We ran TASK on interstitial O near the interface of SiO2 on the polar faces of Al0.25Ga0.75N (0.5 Å into the amorphous SiO2 from interface 2, the N face, (000-1), of Al0.25Ga0.75N against SiO2, bonded to 1 Ga + 1 Si at charge +2, bonded to 1 Ga + 1 Si at charge -2) (remark: one site in one model; includes a wider rearrangement of the stack; the defect moves or rebonds away from this site; not converged with the cell's size; the same calculation in HSE06 missed its lab check) and found that its thermodynamic charge transition level ε(+2/+1) referenced to the Al0.25Ga0.75N valence band maximum is 0.45 eV.

We ran HISS on an O interstitial near where Al2O3 meets the (0001) face of Al0.25Ga0.75N (5.4 Å into the Al0.25Ga0.75N from interface 2, the N face, (000-1), of Al0.25Ga0.75N against Al2O3, bonded to 2 Al + 2 Ga at charge +2, bonded to 2 Al + 1 N at charge 0) (remark: one site in one model; includes a wider rearrangement of the stack; the defect moves or rebonds away from this site; the same calculation in HSE06 missed its lab check) and found that its thermodynamic charge transition level ε(+2/0) referenced to the Al0.25Ga0.75N valence band maximum is 1.79 eV.